First-principles data

[r2SCAN+rVV10] IrTcI4Cl2 (C2/m): calculated band gap E_g = 0.29 eV